Calculated properties

compound  space group  system  theory  result
Nb2W  #164  +0.5% isotropic strain within the (0001) plane  DFT-PBEsol  mean density of states in a window of roughly ±0.2 eV centred on EF 0.884 states/eV per atom; strain-induced change in total energy 0.597 meV atom⁻¹; avg. in-plane stress (+ = tension) 1.060 GPa
FeMnNi6  #225  -0.75% isotropic strain within the (001) plane  MEAM (force field)  strain-induced change in total energy 0.869 meV atom⁻¹; avg. in-plane stress (+ = tension) -1.667 GPa